Calculated properties

Task: estimate the r²SCAN result for an Ag atom inserted into amorphous ZrSiO4 (Fermi level in the centre of the gap) (remark: not checked against measurements; a learned potential made the glass).
Answer: most stable charge state 1 e

Task: estimate the r²SCAN+rVV10 result for CF4 adsorbed at the hydroxylated (111) facet of bixbyite-structured In2O3 bearing 3.4 bridging OH groups per nm² (not dissociated, surface concentration 0.56E14 cm-2).
Answer: minimum non-bonding separation of adsorbate F from surface In 2.94 angstrom and largest change in d(C–F) from the free to the adsorbed molecule -0.005 angstrom